{"compound": "CsCl-type RhZn", "system": "r²SCAN geometry", "method": "PBEsol", "ballistic conductance per area (across the (001) plane) [×10¹⁵ S/m²]": 1.06, "ballistic conductance per area (across the (110) plane) [×10¹⁵ S/m²]": 1.02, "ballistic conductance per area (across the (111) plane) [×10¹⁵ S/m²]": 1.03}
{"compound": "amorphous HfO2 with 6.7 OH per nm²", "system": "C atom (bonded to 2 H and 2 C; level with the adsorbate-free surface's top heavy atom) of intact adsorbed BuSH, coverage 0.84 per nm²", "method": "PBEsol ΔSCF on r2SCAN+rVV10 geometries", "remark": "not checked against measurements; one small patch, and a learned potential made the glass", "core-level C 1s binding-energy shift (relative to C bonded to 2 H and 2 C in gaseous BuSH, 1.52 and 1.53 Å from its heavy neighbours) [eV]": -1.40}
{"compound": "reaction Ru(C6H6)(chd)* → Ru(cyclo[CCHCHCHCHCH])(chd)* + H* on Ru(0001)", "system": "chd: 1,3-cyclohexadiene", "method": "optB88-vdW//rev-vdW-DF2", "remark": "the same calculation in rev-vdW-DF2 missed its lab check", "activation barrier from the adsorbed reactant [eV]": 0.68, "energy of the transition state relative to the gas-phase reactant [eV]": -0.97}
{"compound": "atomic oxygen adsorbate layer on the Sc/Si-terminated ScSi(010) slab (bulk cell with c < a < b)", "system": "A = 1.16 nm²", "method": "rev-vdW-DF2", "remark": "the surface itself rearranges; at best metastable in rev-vdW-DF2; the program warned about an electronic state; may be far too high, as forms that rebuild the surface were set aside", "work function (16.3 per nm²) [eV]": 4.00, "mean Bader charge per adsorbate (16.3 per nm²) [e]": -1.48}
{"compound": "Ir(111)-(2×2)-O (θ = 1/4, fcc sites)", "system": "Ru atom (bonded to 4 O) of intact adsorbed RuO4, surface coverage 0.98 nm⁻²", "method": "r2SCAN on r2SCAN+rVV10 geometries", "remark": "a bond of the surface opens", "Bader charge of Ru (ground state) [e]": 1.85, "Bader charge of Ru (with the core hole, counting its charge) [e]": 1.37, "adsorbate's gain of Bader electrons with the core hole (which overstates the charge transfer)": 1.14}
{"compound": "SF₄ adsorbed at the bare (100) facet of TiN", "system": "coverage 0.86 per nm², reacted: split into SF (on Ti) and 3 × F (on Ti), 3 S-F bonds opened", "method": "vdW-DF2", "shortest bond from adsorbate F to surface Ti [Å]": 1.82}
{"compound": "a 4-atom Rh cluster on bare MgO(100)", "system": "unreacted with the surface", "method": "rev-vdW-DF2", "remark": "the same calculation in r2SCAN+rVV10 missed its lab check", "energy of the heaped or upright form less the flat-lying form [eV]": -0.72}
{"compound": "surface decomposition of CH₃CCH* to CH₃CC* + H* on the Si termination of NiSi₂(111)", "method": "r2SCAN+rVV10//rev-vdW-DF2", "remark": "the same calculation in rev-vdW-DF2 missed its lab check", "activation barrier from the adsorbed reactant [eV]": 1.55, "energy of the transition state relative to the gas-phase reactant [eV]": -0.45}